DFT results

4H-SnSe2, sheet, 3 layers by CHGNet 0.3.0+D3(BJ) (machine-learned potential) -> cleavage energy Ecl 0.40 J/m²
Bi4S3Se3 in C2/m, sheet, 2 layers by MACE-MPA-0+D3(BJ) (machine-learned potential) -> cleavage energy Ecl 0.34 J/m²